Computed values

According to DFT-PBEsol, a Co substitutional on In in InAs (-1 charge state with 3 unpaired e⁻) (remark: its small supercell probably lowers the symmetry) has a d$_{NN}$(Co–As) of 2.35 Å and a cobalt–arsenic separation for the 2nd through 4th closest neighboring arsenic atoms of 2.36 Å.